First-principles data

## O₆Si₂Sn (C2, monoclinic)
LDA results
avg. distance from Si to its 4 NNs: 1.625 Å
avg. distance from Sn to its 4 NNs: 1.927 Å

## GeSiSn (Cm, monoclinic)
PBE results
avg. distance from Si to its 4 NNs: 2.516 Å
avg. distance from Ge to its 4 NNs: 2.534 Å